r2SCAN+U predicts that NpIn$_2$SrF$_8$ (Pmmm, orthorhombic) has an enthalpy of formation of -3.28 eV per atom.